Calculated properties

BeTl2GeTe4 (space group I-42m), (001) surface, 16.4 Å film by HSE06 => computed minimum direct energy gap 0.869 eV
(101) BaIr$_2$Sn$_2$ surface (space group #139), t$_{film}$ = 4.2 Å by PBEsol => near-Fermi-level density of states (DOS, window half-width ≈ 0.2 eV) 0.452 states/eV per atom